Calculated properties

MgZn2O3 [C2221] | PET-OMAD-S (machine-learned potential) | mean atomic volume: 11.8 Å^3/atom
In3Al2N4As [R3m], (11-20) surface, 3.5 Å film | SCAN+rVV10 | electron affinity (EA): 3.91 eV